Simulation summary

[PBE0-D3(BJ)/SMD//B3LYP-D4] silicon–oxygen bond rupture by OH⁻ together with N(CH3)4⁺ in water for the Si(CH3)3–OSiH3 cluster representing a low-k organosilicate, 3 additional explicit water molecules, 1 M preassociated etchant, associative pathway (remark: this method missed its lab check): ΔG of the reactant complex vs. separated reactants (25 °C) = 23.5 kJ mol⁻¹, free energy of the Si–O bond-forming transition state TS1 relative to the isolated reactants at 25 °C = 74.0 kJ mol⁻¹, ΔGIM relative to the sum of the isolated reactants (adduct intermediate, T = 25 °C) = 59.8 kJ mol⁻¹, Gibbs free energy change ΔG on going from the separated reactants to the second TS (Si–O scission) at 25 °C = 66.8 kJ mol⁻¹, Gibbs free energy change from the separated reactants to the product complex at 25 °C = -8.2 kJ mol⁻¹